{"compound": "purple plague (Al2Au)", "space_group": "Fm-3m", "system": "(111) surface, 10.4 Å film", "method": "GGA-PBEsol", "mean nearest-neighbour (NN) spacing [Å]": 2.578, "film thickness (nucleus to nucleus) [Å]": 8.382, "minimum interatomic distance [Å]": 2.554}
{"compound": "Rh2LaAs2(100) surface", "space_group": "P4/nmm, #129", "system": "4.3 Å thick", "method": "GGA-PBE", "mean nearest-neighbour (NN) spacing [Å]": 2.554, "film thickness (nucleus to nucleus) [Å]": 2.561, "minimum interatomic distance [Å]": 2.458}
{"compound": "ordered K0.5Rb0.5Au(110) surface", "space_group": "Fm-3m, #225", "system": "5.8 Å thick", "method": "GGA-PBE", "mean nearest-neighbour (NN) spacing [Å]": 3.368, "film thickness (nucleus to nucleus) [Å]": 3.525, "minimum interatomic distance [Å]": 3.281}
{"compound": "PdPtSe2S2", "space_group": "P-1", "system": "sheet, 1 layer", "method": "rev-vdW-DF2", "mean nearest-neighbour (NN) spacing [Å]": 2.302, "thickness t measured between outermost atomic centres [Å]": 1.709, "a [Å]": 5.537, "lattice constant b [Å]": 5.656}
{"compound": "W2Ta(001) surface", "space_group": "Fmmm, #69", "system": "13.5 Å thick", "method": "GGA-PBEsol", "mean nearest-neighbour (NN) spacing [Å]": 2.710, "film thickness (nucleus to nucleus) [Å]": 11.16, "minimum interatomic distance [Å]": 2.696}
{"compound": "GaGeTe", "space_group": "R-3m, #166", "system": "atomically thin sheet, 1L nanosheet", "method": "PBE+D3(BJ)", "mean nearest-neighbour (NN) spacing [Å]": 2.522, "thickness t measured between outermost atomic centres [Å]": 8.255, "a [Å]": 4.071}
{"compound": "MnP", "system": "(100) slab, approximately 8 Å thick, with As on the outermost P sites", "method": "GGA-PBE", "mean nearest-neighbour (NN) spacing [Å]": 2.345, "thickness t measured between outermost atomic centres [Å]": 7.994, "distance from a substituent to the closest unsubstituted atom of the slab [Å]": 2.475}
{"compound": "TaTiSi4(010) surface", "space_group": "P21/m, #11", "system": "3.6 Å thick", "method": "DFT-LDA", "mean nearest-neighbour (NN) spacing [Å]": 2.436, "film thickness (nucleus to nucleus) [Å]": 2.103, "minimum interatomic distance [Å]": 2.347}
{"compound": "ordered Sn0.5Ge0.5S0.5Te0.5(010) surface", "space_group": "Cm, #8", "system": "6.3 Å thick", "method": "GGA-PBE", "mean nearest-neighbour (NN) spacing [Å]": 2.600, "film thickness (nucleus to nucleus) [Å]": 4.302, "minimum interatomic distance [Å]": 2.207}
{"compound": "Ni3Sn", "space_group": "Pmmn", "system": "(100) surface, 8.5 Å film", "method": "GGA-PBE", "mean nearest-neighbour (NN) spacing [Å]": 2.557, "film thickness (nucleus to nucleus) [Å]": 6.745, "minimum interatomic distance [Å]": 2.524}
{"compound": "PdAgAu2(11-20) surface", "space_group": "P-6m2, #187", "system": "8.7 Å thick", "method": "GGA-PBE", "mean nearest-neighbour (NN) spacing [Å]": 2.788, "film thickness (nucleus to nucleus) [Å]": 7.254, "minimum interatomic distance [Å]": 2.709}
{"compound": "chalcopyrite InAgTe2(110) surface", "system": "4.6 Å thick", "method": "GGA-PBE", "mean nearest-neighbour (NN) spacing [Å]": 2.743, "film thickness (nucleus to nucleus) [Å]": 3.278, "minimum interatomic distance [Å]": 2.721}